Simulation summary

Calculations on CaF2·5H2O [P1] with r2SCAN+D3 yield a magnetic moment of 0.00 μ_B/atom.

Calculations on triclinic C6H4O4S2 [P1, triclinic] with r2SCAN+D4 yield a ΔEf of -0.46 eV/atom.

Calculations on hexagonal Re-Ru-Be compound Re3Ru2Be [P-62m, hexagonal] with r²SCAN yield a theoretical density of 15.73 g cm⁻³, an energy of cohesion of 6.49 eV/atom and a N(EF) of 0.473 per eV per atom.

With r²SCAN, we obtain for orthorhombic Sn [Cmce, orthorhombic] (spin polarization neglected) a theoretical density of 5.69 g cm⁻³, an energy of cohesion of 3.15 eV/atom and a N(EF) of 0.05 per eV per atom. In the lab, Sn (I41/amd) shows a cohesive energy of 3.13 eV per atom (0 K). In the lab, Sn (white tin, I41/amd) shows a density of 7.3 g/cm³ (293 K).

Calculations on monoclinic francium cobalt oxide (Fr2CoO3) [Cm, monoclinic] with r2SCAN+U yield a theoretical density of 6.44 g cm⁻³ and an E_compound − E_competing phases of 22 meV per atom.

With GGA-PBE, we obtain for rhombohedral rubidium lead europium telluride (Rb6Pb2EuTe6) [R-3, rhombohedral] a theoretical band gap of 0.00 eV.

With r2SCAN+rVV10, we obtain for cubic potassium calcium arsenide (KCaAs) [F-43m, cubic] a ΔEf of -0.67 eV/atom.

With HSE06, we obtain for orthorhombic (NS2F2)(BF4) [Imm2, orthorhombic] a theoretical Eg (direct) of 3.50 eV.

Calculations on NdPdSb2 [P4/nmm] with r2SCAN+rVV10 yield a ΔEf of -0.94 eV/atom.

With r2SCAN+rVV10, we obtain for cubic TiSBr [F-43m, cubic] a largest atom-resolved magnetic moment of 0.38 μB, a saturation magnetization of 0.00 T and an energy change from FM to the most stable non-FM ordering of -4.3 meV per magnetic atom.

With r2SCAN+rVV10, we obtain for triclinic LiH5TeO6 [P1, triclinic] a theoretical density of 3.65 g cm⁻³, an E_compound − E_competing phases of 14 meV per atom and an energy of cohesion of 3.77 eV/atom.

With r2SCAN+rVV10, we obtain for K3Be2ZnAs3 [P-62m] a magnetic moment of 0.00 μ_B/atom.

With r²SCAN, we obtain for orthorhombic potassium manganese zinc arsenide (KMn2Zn2As3) [Pmmm, orthorhombic] a largest atom-resolved magnetic moment of 3.97 μB, a saturation magnetization of 0.00 T and an energy change from FM to the most stable non-FM ordering of -245.5 meV per magnetic atom.

Calculations on tetragonal sodium magnesium tin germanide (Na2MgSnGe4) [I-42d, tetragonal] with r²SCAN yield an average volume per atom of 23.7 Å³/atom.

With the learned potential PET-MAD, at its own relaxed structure and not DFT's, we obtain for HgTi4WF4 [Cm] a V0 (MLIP-relaxed structure) of 14.89 Å³/atom, a MLFF-predicted E_form after MLFF relaxation of -1.949 eV/atom and a ΔE_MLIP vs. competing phases (all phases MLIP-relaxed) of 75 meV per atom.

With vdW-DF-cx, we obtain for LaAuI [P-3m1] a magnetic moment of 0.00 μ_B/atom.

Calculations on monoclinic NaLiGeS3 [Cm, monoclinic] with r2SCAN+rVV10 yield a ΔEf of -0.96 eV/atom.

With r²SCAN, we obtain for cubic Mn-Fe-Ga compound MnFe6Ga [Fm-3m, cubic] an average volume per atom of 12.0 Å³/atom.

Calculations on orthorhombic rubidium sodium gallium arsenide (Rb2NaGaAs2) [Ibam, orthorhombic] with r²SCAN yield a static dielectric constant ε0 of 11.4.

With r²SCAN, we obtain for KFeSe2 [P21/c] a ΔEf of -0.90 eV/atom.

Calculations on Li4Fe3CrO8 [R-3m] with r2SCAN+U yield an energy gain of noncollinear order over the lowest collinear state of 0.0 meV per magnetic atom, an energy gain of noncollinear order at fixed geometry of 0.0 meV per magnetic atom, a noncoplanar energy gain ΔE vs. the lowest collinear or coplanar spin arrangement of 0.0 meV per magnetic atom, an energy lowering from the trial's own spin structure to the most stable one found, whether collinear or non-collinear of 0.0 meV per magnetic atom, a net magnetisation per magnetic atom with non-collinear spins allowed of 3.00 μB and a magnetization allowing for noncollinear spins of 0.97 T.

Calculations on orthorhombic MgH2P2O5 [Ama2, orthorhombic] with GGA-PBE yield a ΔEf of -1.82 eV/atom.

Calculations on orthorhombic hafnium titanium arsenide (HfTiAs) [Pnma, orthorhombic] with r²SCAN (remark: the magnetic order is undecided) yield a largest atom-resolved magnetic moment of 0.16 μB, a saturation magnetization of 0.05 T, a magnitude of the spin polarisation P at the Fermi energy of 40 % and an energy change from FM to the most stable non-FM ordering of 0.0 meV per magnetic atom.

With r²SCAN, we obtain for orthorhombic Na4SiO4 [Cmcm, orthorhombic] a theoretical density of 2.68 g cm⁻³, an E_compound − E_competing phases of 76 meV per atom and an energy of cohesion of 4.46 eV/atom. Measurements on Na4SiO4 (P-1) find a density of 2.5 g/cm³.

Calculations on tetragonal Rb2Mn2HCl5 [P4/mmm, tetragonal] with r2SCAN+U+rVV10 yield a largest atom-resolved magnetic moment of 3.85 μB, a saturation magnetization of 0.00 T and an energy change from FM to the most stable non-FM ordering of -37 meV per magnetic atom.

Calculations on orthorhombic Na-Ba-Pd compound Na4Ba3Pd3 [Cmmm, orthorhombic] with r2SCAN+rVV10 yield a ΔEf of -0.27 eV/atom.

Calculations on BaTiO3 [R-3m] with r²SCAN yield a magnetic moment of 0.00 μ_B/atom.

With r²SCAN, we obtain for orthorhombic Y-Pt-Zn compound YPtZn2 [Pmma, orthorhombic] a theoretical density of 9.71 g cm⁻³, an E_compound − E_competing phases of 111 meV per atom, an energy of cohesion of 3.89 eV/atom and a N(EF) of 0.46 per eV per atom.

With r²SCAN, we obtain for a (111)-oriented surface of cubic lanthanum antimonide (La3Sb) [Pm-3m, cubic] a vacuum work function of 2.87 eV.

With r²SCAN, we obtain for monoclinic Fe3Al3O6(BO3)2 [P2_1/m, monoclinic] a theoretical density of 3.96 g cm⁻³, an E_compound − E_competing phases of 50 meV per atom and an energy of cohesion of 6.04 eV/atom.

With HSE06, we obtain for monoclinic terbium scandium sulfide (Tb3ScS6) [C2, monoclinic] (remark: 4f levels left out) a theoretical band gap of 2.47 eV.

With r²SCAN, we obtain for tetragonal Mn-Be-Al compound Mn2Be2Al [I4/mmm, tetragonal] a theoretical density of 4.16 g cm⁻³, an energy of cohesion of 3.38 eV/atom and a N(EF) of 0.382 per eV per atom.